Simulation summary

RbGdSe2 (space group R-3m, rhombohedral), (11-20) face, thickness t = 6.3 Å | DFT-PBEsol | average distance from each atom to its closest neighbor: 2.928 angstrom | height difference between the highest and lowest nuclei in the film: 4.821 angstrom | min. internuclear distance: 2.720 angstrom
SbVS4 (space group P2/m, monoclinic) | PBE+D3(BJ) (remark: doubtful) | volume per atom: 19.7 Å3/atom
quaternary Heusler VFeCoSi, (110) face, thickness t = 4.0 Å | DFT-PBE | E_vac − E_F: 4.57 eV
O3-type sodium chromium disulfide, neutral Cr vacancy defect, supercell size: 28 atoms | DFT-PBEsol | net μ_spin per cell: 15 μ_B | largest single-site spin moment (m_max): 2.339 μ_B
hafnia, (100)-oriented slab, ≈12-Å-thick layer | WC | IP: 7.78 eV
HfTaSi (space group Fmmm) | DFT-PBE | bulk modulus: 175 GPa
chromium mononitride (space group I4/mmm, tetragonal), C substituting for N, 1-in-16 replacement | DFT-PBEsol (remark: doubtful) | density of states within about 0.4 eV of the Fermi energy: 0.663 states/eV per atom | near-E_F spin polarization: -1.16 %
WMoTe4 (space group Pmn2_1, orthorhombic) | PET-OMAD-S (machine-learned potential) (remark: doubtful: it includes the strain energy of another functional's geometry) | ΔH_f: -0.16 eV atom⁻¹
Li2BaCaH6 (space group Fm-3m, cubic) | DFT (LDA) | electron effective mass m*: 0.40 m_0
thortveitite-type Cd2As2O7 (space group C2/m), (110) surface, 5.5 Å film | DFT-PBEsol | average distance from each atom to its closest neighbor: 1.807 angstrom | height difference between the highest and lowest nuclei in the film: 4.473 angstrom | min. internuclear distance: 1.703 angstrom
theta-aluminum oxide (space group C2/m, monoclinic), (001) face, thickness t = 5.5 Å | DFT-PBE | E_surf: 0.90 J m-2 [experimental value: Al2O3 (phase not stated): mean surface energy 0.905 J/m² (face)]
Li4CuFeCl8 (space group C2/m, monoclinic) | DFT (r2SCAN) | density of states within about 0.4 eV of the Fermi energy: 0.142 states/eV per atom | near-E_F spin polarization: -86.62 % | largest single-site spin moment (m_max): 3.745 μ_B
pseudobrookite ferric titanate, (001) face, thickness t = 5.1 Å | DFT-PBE (remark: not the ground state) | net spin moment: 0.88 Bohr magnetons per atom
Sn3S2 (space group P2_1/m, monoclinic) | PET-OMat-S (machine-learned potential) (remark: doubtful: it includes the strain energy of another functional's geometry) | ΔH_f: -0.19 eV atom⁻¹
Ba2Sr2MoRuO8 (space group Amm2), neutral Ba vacancy (site 1 of 2), 28-atom cell | DFT (r2SCAN) | net μ_spin per cell: 2 μ_B | largest single-site spin moment (m_max): 0.684 μ_B
SnGeSb4Te8 (space group Cm, monoclinic), freestanding sheet, number of layers: 2 | MACE-MPA-0+D3(BJ) (machine-learned potential) | cleavage energy E_cl: 0.49 J m-2
Al2CS (space group R3m, rhombohedral), (11-20) face, thickness t = 8.6 Å | DFT-PBE | IP: 4.61 eV
HfZr3O8 (space group Amm2), neutral O vacancy (site 4 of 6), 24-atom cell | DFT (r2SCAN) | max. displacement of host atoms: 0.088 angstrom
GaAlN2 (space group Cm) | DFT-PBE | calculated electronic band gap: 2.78 eV
Bi2Sb4Se3Te6 (space group C2/m, monoclinic) | PBE+D3(BJ) | volume per atom: 30.4 Å3/atom
Cs2SrPbF6 (space group Fm-3m, cubic) | DFT-PBE (remark: doubtful: the cell and its end members may not have kept one structure) | mixing enthalpy with respect to Pm-3m CsSrF3 and Pm-3m CsPbF3: 2.736 meV per atom
Mg2Zn2Sn3GeO12 (space group R3, rhombohedral) | rigid-ion Morse (force field) | bulk modulus: 158 GPa
perovskite barium tin oxide | DFT (LDA) | density: 7.327 g/cm^3 | average distance from each atom to its closest neighbor: 2.220 angstrom | mean Sn–neighbor distance (6 nearest neighbors): 2.050 angstrom [experimental value: density 7.24 g/cm³]
hexagonal sodium bismuthide (space group P6_3/mmc, hexagonal), (0001) face, thickness t = 19.3 Å | DFT-PBEsol | E_surf: 0.27 J m-2